First-principles data

rev-vdW-DF2 predicts that *N2H4 → *NH2NH + *H on NH*-precovered Mo(110), 7.1 NH* nm⁻² (1.12 nm² surface supercell) (remark: this method missed its lab check on clean surfaces' barriers; the layer rearranges into a lower form than its reference; the layer has a lower arrangement that the search missed; the layer rearranges into a higher form than its reference, and a lower one may exist; the search may have missed a lower arrangement of the layer) has a reverse activation barrier from the separately adsorbed products of 1.77 eV.